DFT results

Within r2SCAN, zircon-type EuCrO₄ is found to have an absorption of a small sphere in water (400 to 700 nm) of 4.0 μm²/μm³ and an absorption of a small sphere in water (700 to 1350 nm) of 6.4 μm²/μm³.

La₃Rh₄In₄ (space group Immm, #71) was studied in r2SCAN, where its absorption of a small sphere in water (400 to 700 nm) equals 15 μm²/μm³ and its absorption of a small sphere in water (700 to 1350 nm) equals 5.2 μm²/μm³.